formula & case & method & remark & d_min(Hf–O) [Å] & longest Hf–O bond [Å] & Hf–F bond length to the adsorbate [Å] \\
\hline
pristine (001) facet of m-HfO2 & surface Hf atom (bonded to 6 O, and to F of the adsorbate; 1.1 Å below the adsorbate-free surface's top heavy atom) beside intact adsorbed SiF4, coverage 0.95 per nm² & r2SCAN+rVV10 & the surface is metastable, as it has a lower form; at best metastable, as a reacted form is lower; a bond of the surface opens & 1.98 & 2.36 & 2.34 \\